Crystal; Symmetry; Method; Result
rhombohedral SrYSe₂; R3̄m, #166; r2SCAN+rVV10; "selenium electric field gradient (V_zz) -0.22 ×10²¹ V/m²; EFG asymmetry parameter η at the Se site 0.00"
PbC4O4; I41/amd; HSE06; calculated energy gap 4.37 eV
rock-salt YAs; Fm-3m; r2SCAN; "lightness in the CIE L*a*b* color space 66; a* coordinate in CIELAB color space 1; b* coordinate in CIELAB colour space 0.00; C* (CIELAB color) 1"
Fe2IrGa; P4/mmm; r2SCAN; "real part of the dielectric function at 633 nm -6.9; ε″(633 nm) 27"
tetragonal Mg₅Pd₄Cu; P4/mmm, #123; r2SCAN; "lightness in the CIE L*a*b* color space 86; a* coordinate in CIELAB color space 2; b* coordinate in CIELAB colour space 10; C* (CIELAB color) 10"
La9Ru4In5; I4/mmm; r2SCAN; "lightness in the CIE L*a*b* color space 77; a* coordinate in CIELAB color space -2; b* coordinate in CIELAB colour space -2; C* (CIELAB color) 3"
cubic MgAg₂Au; F4̄3m, #216; r2SCAN; "ħω_p (intraband, unscreened) 8.54 eV; Q_LSP (−ε′/ε″) at 633 nm 6.0; percentage of solar radiation absorbed by an opaque slab 13 %; luminous transmittance of a 10 nm thick film 51 %; mean imaginary dielectric constant ε₂ due to interband transitions at wavelengths of 800 to 2500 nm 27"
tetragonal La₃PdIn₁₂; P4/mmm, #123; r2SCAN; "spectral width of the hyperbolic regime 0.00 eV; mean imaginary dielectric constant ε₂ due to interband transitions at wavelengths of 800 to 2500 nm 58"